Calculated properties

* InGaAlP3(110) surface (space group C222_1), 15.9 Å film: HSE06@PBE calculated Eg (direct) 1.646 eV